Computed values

With r²SCAN, against HSE06's band edges, we obtain for a H_i center in BaSrScAlPo5 in Cmc2_1 an E_f(H_i⁺) at the VBM referenced to H2(g) of 1.16 eV.